With r2SCAN, we obtain for Ag9 Au4 Zn11 (Cmmm) a states at the Fermi level per eV per atom of its element (Ag 4d) of 0.034, a states at the Fermi level per eV per atom of its element (Au 5d) of 0.055 and a states at the Fermi level per eV per atom of its element (Zn 3d) of 0.005.